Compound	Space group	Method	Remark	E_f [eV atom⁻¹]
MgSn2Bi2	Cmc21	r2SCAN	doubtful: it relaxed to a cell whose proportions differ from the given one's by over 8%	0.05
hexagonal Ti2Ta3N5	P-6m2, No. 187	HSE06	doubtful: it includes the strain energy of another functional's geometry	-1.39
VPdAl2	P4/mmm	r2SCAN+SOC	-	-0.51
monoclinic GaZnZr	C2/m, No. 12	r2SCAN+D3(BJ)-ATM	-	-0.57
triclinic KSeO4	P-1, No. 2	LDA	doubtful: it includes the strain energy of another functional's geometry	-1.21
orthorhombic CuLuOS	Cmme, No. 67	SevenNet-0 (machine-learned potential)	-	-2.03
tetragonal Ag2MgCa3	P4/mmm, No. 123	AM05	-	-0.18
CaYAu2Ge2	P-3m1	HSE06	-	-0.78
hexagonal MoP	P63/mmc, No. 194	HSE06	doubtful: it includes the strain energy of another functional's geometry	-0.67
hexagonal InNb4C2S	P-6m2, No. 187	r2SCAN	-	-0.77
monoclinic MoWSnSe6	Cm, No. 8	rVV10	-	-0.29
rhombohedral B2NP	R3m, No. 160	PBEsol	-	-0.40